Simulation summary

| Formula | Space group | System | Theory | Result |
|---|---|---|---|---|
| theta-Al$_2$O$_3$ | - | Hf$_{\mathrm{Al}}$-H$_{\mathrm{i}}$, charge -2, Cs symmetry, atom: the defect's H, with 2 Al, 1 Hf and 1 O as neighbours | r²SCAN | maximum eigenvalue of the atom's 3×3 on-site Hessian block (all other atoms frozen) 10.5 eV/Å²; on-site IFC (intermediate axis, other atoms fixed) 8.09 eV/Å²; self-force constant along the softest principal axis with the rest of the lattice frozen 5.94 eV/Å²; E$_{ZP}$(H) − E$_{ZP}$(D) in the harmonic approximation 80 meV |
| HfO2 | Pca21 | C on O's site next to C on O's site, charge +2, at a 4-fold site of O, C1 symmetry, atom: the other of the defect's two C, with 1 C and 4 Hf as neighbours | r²SCAN | maximum eigenvalue of the atom's 3×3 on-site Hessian block (all other atoms frozen) 77.2 eV/Å²; on-site IFC (intermediate axis, other atoms fixed) 16.7 eV/Å²; self-force constant along the softest principal axis with the rest of the lattice frozen 4.91 eV/Å² |